{"formula": "ScSeCl", "case": "neutral Cl-on-Se antisite defect in a sheet, supercell of 36 atoms", "xc": "MS-PBEl", "computed largest gap near E_F [eV]": 1.915, "computed energy of the lowest unoccupied state relative to the highest occupied state [eV]": 0.000}